Computed values

PET-MAD-S 1.6 (machine-learned potential) predicts that Te_S in Ta14AuS2 (R-3) (1/4 substitution) has a substitution energy of 3.5 eV.

SevenNet-l3i5 (machine-learned potential) predicts that Ge_As (8-fold site) in CsMg4As3 (P4/mmm) (1/12 substitution) has a substitution energy of 1.0 eV.

rev-vdW-DF2 predicts that Ag_Nb in C15 NbCr2 (Fd-3m) (1/8 substitution) (remark: doubtful: it includes the strain energy of another functional's geometry) has a substitution energy of 1.4 eV.

MACE-MPA-0 (machine-learned potential) gives I_Te (4-fold site) in Pd3Te4 (C2/m) (1/16 substitution) a substitution energy of 0.4 eV.

MACE-MPA-0 (machine-learned potential) predicts that Ge_W in WAl12 (Im-3) (1/4 substitution) has a substitution energy of 2.1 eV.

HSE06 gives Cu_Ti in Ti2Ag (I4/mmm) (1/18 substitution) a substitution energy of 0.9 eV.

PBEsol gives S_Cl in Na2CoF2Cl2 (C2/m) (1/8 substitution) a substitution energy of 1.6 eV.

optPBE-vdW gives Sb_Se in LiInSe2 (I41/amd) (1/16 substitution) (remark: doubtful: it includes the strain energy of another functional's geometry) a substitution energy of 2.0 eV.